First-principles data

Hf3 Si1 [P4₂/n] by r2SCAN → crystal density 11.82 g/cm³, ΔE vs. competing phases 39 meV per atom, cohesion energy 6.49 eV/atom, total DOS at the Fermi energy 0.78 per eV per atom
Cr1 F9 Ti2 [P3̄m1] by r2SCAN (remark: the magnetic order is undecided) → largest atomic magnetic moment 2.34 μB, magnetization 0.07 T
In3 Nb1 Ti4 [P4/mmm], (201) slab by r2SCAN → surface energy γ 1.67 J/m²
Eu1 H2 [Pnma], (001) slab by r2SCAN → surface energy γ 0.77 J/m²
Ag1 Ta2 Te4 [C2/m], no spin by HSE06 → atomic volume 26.7 A^3/atom
Y4Mo4O11 [Pbam] by r2SCAN → shear modulus 76 GPa, E-modulus 200 GPa
GaAlAsP [I212121], (102) surface by r2SCAN → surface energy γ 0.88 J/m²
NiRh3 [P63/mmc] by OFR2 → magnetic moment 0.65 μB per atom
Be1 Hg1 P4 Si2 [I4̄] by HSE06 → calculated E_gap 1.89 eV
RbTbSe4 [P4/nbm] by r2SCAN → crystal density 5.46 g/cm³, ΔE vs. competing phases -3 meV per atom
Nb1 Re1 Si1 [Ima2] by r2SCAN → atomic volume 15.0 A^3/atom
Br1 I2 In1 [P1], (011̄) slab by r²SCAN+rVV10 → surface energy γ 0.20 J/m²
O7 Ta2 Zn2 [C2/m] by r²SCAN+rVV10 → E_f -2.50 eV/atom
Hf1 O3 Zn1 [R3c] by HSE06 → calculated E_g^dir 5.34 eV, calculated E_g (with SOC) 5.33 eV, crystal density 8.36 g/cm³, ΔE vs. competing phases 73 meV per atom
6H-LiBa₃Ir₂O₉, no spin by r2SCAN → crystal density 7.66 g/cm³, cohesion energy 5.14 eV/atom, total DOS at the Fermi energy 0.661 per eV per atom
AsS2 [P21], Ru on As's site by r²SCAN+rVV10, against HSE06's band edges → donor transition level below the conduction band minimum 1.62 eV, acceptor level above the VBM 1.30 eV, ionization energy of the deepest defect level, measured from the nearer band edge 0.76 eV
Fe2(C2O4)(HPO4)2·2H2O [P-1] by r²SCAN+rVV10 → crystal density 2.70 g/cm³, ΔE vs. competing phases 26 meV per atom, cohesion energy 4.91 eV/atom
Ca5MgO6 [C2/m] by r2SCAN → E_f -3.13 eV/atom
kawazulite (Bi₂Te₂Se), start: r²SCAN by G₀W₀@r²SCAN → smallest direct quasiparticle gap from G0W0 on top of r2SCAN 0.76 eV, offset of the smallest direct gap above the band gap in G0W0 starting from r2SCAN 0.00 eV; vs expt.: band gap 0.3 eV
ordered Mg₀.₅Zn₀.₅SnAs₂ [I4̄], Cr at the Sn position by r²SCAN+rVV10, against HSE06's band edges → acceptor level above the VBM 0.60 eV, ionization energy of the deepest defect level, measured from the nearer band edge 0.38 eV
Ac1 Ge3 Ti1 [P6₃/mmc], (101̄2) slab by r2SCAN → WF 3.81 eV
Cu2 Mg1 S1 Se3 Si1 [Pmn2₁] by r²SCAN+rVV10 → E_f -0.68 eV/atom
Cu1 Sb1 Te1 [Pnma] by r2SCAN → atomic volume 28.4 A^3/atom
O6 Sc5 [C2/m], (131) slab by RPBE (remark: on (131), next to Sc) → dissociative adsorption barrier of gas-phase CH₄ (RPBE) 1.08 eV, E_TS for CH₄ dissociation in RPBE 1.08 eV, dissociative chemisorption energy of CH₄ with fragments on neighbouring sites at the RPBE level -0.31 eV